Computed values

HfNbMo14 [Cmmm, orthorhombic]
functional: r2SCAN
atomic volume: 16.0 Å^3/atom

CePt2 [Fd-3m, cubic]
functional: r2SCAN
unscreened plasma energy of the conduction electrons: 2.46 eV
position of the lowest plasmon resonance: 12.66 eV
−Re(ε)/Im(ε) at a wavelength of 633 nm: 0.14
solar absorptance α_s (opaque): 39 %
light transmittance τ_v of a 10 nm layer: 21 %
absorptive part ε_2 of the interband dielectric function averaged from 800 to 2500 nm: 53

Ca8Sn2Bi [C2/m, monoclinic]
functional: r2SCAN
atomic volume: 34.8 Å^3/atom

HfTe2 [P63mc, hexagonal]
functional: r²SCAN+rVV10
plasma frequency: 1.03 eV
root-mean-square Fermi velocity: 2.96 ×10⁵ m/s
ρλ: 161 ×10⁻¹⁶ Ω m²
minimum plasma frequency: 0.23 eV
largest principal plasma frequency: 1.26 eV
electrical resistivity times electron mean free path (ρ·λ) for transport along the best axis: 110 ×10⁻¹⁶ Ω m²

C28H28MnN6O12 [P-1, triclinic]
functional: r²SCAN+rVV10
atomic volume: 9.2 Å^3/atom

LiLa2Ni4Si3 [P-4m2, tetragonal]
functional: r2SCAN
CIE 1976 lightness: 76
CIE 1976 a* coordinate: 5
CIELAB b* (+ yellow, − blue): 6
chroma C*: 8

SrCaCu2Ga2 [P-3m1, trigonal]
functional: r2SCAN
small-sphere absorption in water over the 400–700 nm range: 43 μm²/μm³
small-sphere absorption in water over the 700–1350 nm range: 5.3 μm²/μm³

TaCu2 [P6/mmm, hexagonal]
functional: r2SCAN
atomic volume: 13.5 Å^3/atom

Ba6PtAg3 [P21/c, monoclinic]
functional: r2SCAN
DOS at the Fermi level (SOC included): 0.67 per eV per atom

LiCuPdO4 [Imma, orthorhombic]
functional: r2SCAN
hole effective mass along the a axis: 0.75 m0
c-axis hole effective mass: 14 m0
m_h* (∥ b): 22 m0

KMnTc2O8 [P-3m1]
functional: r2SCAN
electric field gradient V_zz at K: -2.71 ×10²¹ V/m²
EFG asymmetry parameter η at the K site: 0.00
modulus of the potassium nuclear quadrupole coupling e²Qq/h: 3.95 MHz
highest nuclear quadrupole resonance frequency of potassium: 1.97 MHz
electric field gradient V_zz at Mn: -0.34 ×10²¹ V/m²
EFG asymmetry parameter η at the Mn site: 0.00

CaSc2Ga6 [P6/mmm, hexagonal]
functional: r2SCAN
absorptive part ε_2 of the interband dielectric function averaged from 800 to 2500 nm: 24

A15 Nb3Pb [Pm-3n]
functional: r2SCAN
electric field gradient V_zz at Nb: 2.60 ×10²¹ V/m²
EFG asymmetry parameter η at the Nb site: 0.00
modulus of the niobium nuclear quadrupole coupling e²Qq/h: 20.1 MHz
highest nuclear quadrupole resonance frequency of niobium: 3.35 MHz
electric field gradient V_zz at Pb: 0.00 ×10²¹ V/m²

GdMn4Al8 [I4/mmm]
functional: r2SCAN
atomic volume: 15.7 Å^3/atom

Sr6CaZr(BO3)6 [R-3, rhombohedral]
functional: r2SCAN
hole effective mass in the ab plane: 12 m0
c-axis hole effective mass: 5.5 m0

K2Li3FeO4 [P21/c, monoclinic]
functional: r²SCAN+U
mean Bader atomic volume of potassium: 18.1 Å3
mean Bader atomic volume of lithium: 3.0 Å3
mean Bader atomic volume of iron: 9.8 Å3
mean Bader atomic volume of oxygen: 17.3 Å3

ScTa2(P2O7)3 [P21/c, monoclinic]
functional: r2SCAN
P–O nearest-neighbor distance: 1.49 angstrom
Ta–O nearest-neighbor distance: 1.96 angstrom
Sc–O nearest-neighbor distance: 2.07 angstrom

CaCo4O8 [C2/m]
functional: r²SCAN+U
calculated E_g^dir: 0.83 eV

YCo2GeB [I4mm, tetragonal]
functional: r2SCAN
Fermi-level density of states: 0.47 per eV per atom

Na2CoO3 [C2/m, monoclinic]
functional: HSE06
calculated E_gap: 2.73 eV

MnFeRh4Ga2 [P4/mmm]
functional: r2SCAN
Ga 4s orbital occupancy per atom: 1.2
barycentre of the filled part of the Ga 4s band referenced to the Fermi energy: -7.49 eV
Ga 4p orbital occupancy per atom: 2.3
barycentre of the filled part of the Ga 4p band referenced to the Fermi energy: -4.03 eV

Ti13O22 [P-1, triclinic]
functional: HSE06
size of the largest magnetic moment inside any titanium atomic sphere: 0.68 μB

CrRhIr3 [Cm]
functional: r2SCAN
atomic volume: 13.8 Å^3/atom

Cs2MnBr2Cl4 [I4/mmm]
functional: r²SCAN+U+rVV10
Mn–Cl nearest-neighbor distance: 2.30 angstrom
Mn–Br nearest-neighbor distance: 2.49 angstrom
Cs–Cl nearest-neighbor distance: 3.61 angstrom

AmS2I2 [P-1, triclinic]
functional: r²SCAN+rVV10 shifted to the HSE06 gap
calculated energy difference ΔE (absorption onset minus band gap): 0.11 eV
absorption threshold for vertical transitions at α = 10 μm⁻¹: 0.94 eV
direct contribution to the absorption coefficient at 589 nm: 17 per μm
photovoltaic efficiency limit of a 0.5 μm film from direct optical transitions: 20.7 %

Sm3Os [Pnma, orthorhombic]
functional: r2SCAN
real part ε_1 of the complex permittivity for 633 nm light: 2.1
ε″(633 nm): 23

Ba6PtS5 [C2/m]
functional: r²SCAN+rVV10
avg. Bader charge (Ba): 1.44 e
avg. Bader charge (Pt): -1.34 e
avg. Bader charge (S): -1.46 e

La6SeCl8 [R-3, rhombohedral]
functional: r²SCAN+rVV10
interband contribution to ε_2 at 3 eV: 3.5
interband contribution to ε_2 at 5 eV: 0.41

Ni5Sb2 [C2/m]
functional: r2SCAN
elastic tensor component C46: -4.7 GPa

AsP [R-3m]
functional: r²SCAN+rVV10
interband contribution to ε_2 at 3 eV: 19
interband contribution to ε_2 at 5 eV: 13

KCoIO6 [P312, trigonal]
functional: r2SCAN
energy offset ΔE to the next same-spin valence band: 0.00 eV

ScHf2Sn [Cmcm, orthorhombic]
functional: r2SCAN
atomic volume: 23.4 Å^3/atom